| formula | symmetry | functional | result |
|---|---|---|---|
| Zr2Pd3Ga4 | Cmce | r2SCAN meta-GGA | electric field gradient Vzz at Zr 7.10 ×10²¹ V/m²; Zr quadrupolar asymmetry parameter ηQ 1; Zr quadrupolar coupling constant CQ (absolute value) 30.2 MHz; maximum zirconium nuclear quadrupole resonance (NQR) frequency 8.00 MHz |
| monoclinic La₄AlTe₃ | P2/c | r²SCAN+rVV10 | density of states at the Fermi energy 0.39 per eV per atom |